Calculated properties

CuBe4CoO6 [R3m]
functional: r²SCAN+U
net magnetization: 0.00 μB/atom